{"compound": "SrMgNiH4", "space_group": "P213", "method": "r2SCAN+rVV10", "hole mass in the lightest direction [mₑ]": 2.24, "hole mass in the heaviest direction [mₑ]": 2.24, "density-of-states mass of the holes [mₑ]": 10.13, "holes' distance to the next band at their edge [eV]": 0.00, "holes' least distance to the next band, among the states near their edge [eV]": 0.00, "distance from the holes' edge to the other spin's [eV]": 0.00}
{"compound": "SrTeS2", "space_group": "P-421m", "system": "temperature: 300", "method": "Boltzmann equation in PET-MAD (on a structure that the potential relaxed and DFT didn't)", "mean lattice thermal conductivity at 300 K by the Boltzmann equation in a learned potential [W/(m K)]": 1.10, "lattice thermal conductivity in its best direction at 300 K by the Boltzmann equation in a learned potential [W/(m K)]": 1.50, "lattice thermal conductivity in its worst direction at 300 K by the Boltzmann equation in a learned potential [W/(m K)]": 0.90, "ratio of the best direction's lattice thermal conductivity to the worst's at 300 K by the Boltzmann equation in a learned potential": 1.76, "mean lattice thermal conductivity with one isotope of each element at 300 K by the Boltzmann equation in a learned potential [W/(m K)]": 1.10, "mean width of the phonons, as a share of their frequency, at 300 K by the Boltzmann equation in a learned potential [%]": 5.5}
{"compound": "VLiSe₂", "space_group": "P6₃/mmc, No. 194", "method": "DFT-r2SCAN", "largest atomic moment [μB]": 1.61, "magnetisation [T]": 0.00, "lead of parallel spins over the best other order [meV per magnetic atom]": -184.2}
{"compound": "Sn₅Al₄Li₉", "space_group": "P3̄m1, No. 164", "method": "DFT-r2SCAN", "density [g/cm³]": 3.65, "energy above competing phases [meV/atom]": 112, "cohesive energy [eV/atom]": 2.70, "states at Fermi level [per eV per atom]": 0.20}